a film of trigonal La₂O₃(0001) on cubic Mg₂Sn(110) was studied in r2SCAN+rVV10 with HSE06 band edges, where its valence offset (film less substrate) equals -3.93 eV and its conduction offset (film less substrate) equals 1.30 eV.